{"compound": "one HCl molecule on free-standing trigonal-prismatic (1H) monolayer MoS2 with a vacancy cluster of one Mo and all six surrounding S", "system": "dissociated, chemisorbed", "method": "r2SCAN+rVV10", "remark": "one such state, which may not be the lowest", "d(COM–sheet mid-plane) [Å]": 1.01, "lateral dist. from CoM to defect center [Å]": 1.19, "Bader charge of the molecule's atoms together [e]": -0.98, "shortest Cl(molecule)–Mo(sheet) distance [Å]": 2.36, "shortest H(molecule)–Mo(sheet) distance [Å]": 1.86, "Cl-H distance between the molecule's formerly bonded atoms [Å]": 3.206}